DFT results

| Formula | Symmetry | Functional | Result |
|---|---|---|---|
| MgRh | C2/m | DFT (r2SCAN) | unscreened plasma energy of the conduction electrons 4.57 eV; minimum Drude plasma frequency over polarization directions 3.50 eV; lowest plasmon excitation energy 12.69 eV; negative of the ratio of the real to the imaginary part of the permittivity at 633 nm 0.14; percentage of solar radiation absorbed by an opaque slab 38 %; visible light transmission (VLT) through a 10 nm film 18 % |
| La2Cu3AgAs4 | P-4m2 | DFT (r2SCAN) | unscreened plasma energy of the conduction electrons 3.94 eV; minimum Drude plasma frequency over polarization directions 0.89 eV; lowest plasmon excitation energy 14.10 eV; percentage of solar radiation absorbed by an opaque slab 48 %; visible light transmission (VLT) through a 10 nm film 22 %; width of the energy range where the principal components of Re ε differ in sign 0.55 eV |
| InSe2 | Cmcm | DFT (r2SCAN) | unscreened plasma energy of the conduction electrons 3.23 eV; minimum Drude plasma frequency over polarization directions 0.70 eV; lowest plasmon excitation energy 15.95 eV; onset of interband transitions 0.40 eV; percentage of solar radiation absorbed by an opaque slab 63 %; visible light transmission (VLT) through a 10 nm film 49 % |
| SrPtAs2 | P2/m | DFT (r2SCAN) | unscreened plasma energy of the conduction electrons 2.40 eV; minimum Drude plasma frequency over polarization directions 1.66 eV; lowest plasmon excitation energy 11.89 eV; percentage of solar radiation absorbed by an opaque slab 60 %; visible light transmission (VLT) through a 10 nm film 31 %; width of the energy range where the principal components of Re ε differ in sign 0.00 eV |